Computed values

r2SCAN run on Sn3Ge8Si (Cm), neutral Ge-site vacancy (site 8 of 8), 36 atoms per supercell finished: mean outward relaxation of the nearest neighbours around the defect = -0.502 angstrom, maximum displacement of a host atom from its unrelaxed position = 2.103 angstrom
r2SCAN run on Nb2ZrN3 (R32), neutral Nb-site vacancy (site 1 of 2), 48 atoms per supercell finished: mean outward relaxation of the nearest neighbours around the defect = 0.097 angstrom, maximum displacement of a host atom from its unrelaxed position = 0.123 angstrom
r2SCAN run on Ta2Ti8C5 (P-1), neutral Ti-site vacancy (site 2 of 4), 30 atoms per supercell finished: mean outward relaxation of the nearest neighbours around the defect = 0.060 angstrom, maximum displacement of a host atom from its unrelaxed position = 0.090 angstrom
r2SCAN run on Mn2Cu2Ca3As4 (P-3m1), neutral As-site vacancy (4-fold site), 33 atoms per supercell finished: mean outward relaxation of the nearest neighbours around the defect = -0.150 angstrom, maximum displacement of a host atom from its unrelaxed position = 0.273 angstrom
r2SCAN+D3(BJ) run on Ti4ZrSe10 (P-3m1), neutral Se-site vacancy (site 3 of 5), 45 atoms per supercell finished: mean outward relaxation of the nearest neighbours around the defect = 0.326 angstrom, maximum displacement of a host atom from its unrelaxed position = 0.354 angstrom
PBEsol run on Cs2Hg3Ge2S8 (P-1), neutral Ge vacancy, 30-atom cell finished: mean outward relaxation of the nearest neighbours around the defect = -0.386 angstrom, maximum displacement of a host atom from its unrelaxed position = 1.623 angstrom
r2SCAN run on Al4N3P (Pm), neutral P antisite on the Al site (site 2 of 4), 32 atoms per supercell finished: mean outward relaxation of the nearest neighbours around the defect = 0.195 angstrom, maximum displacement of a host atom from its unrelaxed position = 0.621 angstrom
HSE06 run on Sr3GeSe4 (Pmn2_1), neutral Sr-site vacancy (site 2 of 2), 32 atoms per supercell finished: mean outward relaxation of the nearest neighbours around the defect = 0.043 angstrom, maximum displacement of a host atom from its unrelaxed position = 0.922 angstrom